Computed values

## apatite Ca5P3O12F(11-20)/tetragonal ZrO2(100) interface
r²SCAN+rVV10 results
work of separation: 1.11 J/m²
shortest distance across: 2.02 Å
interface dipole: -0.503 eV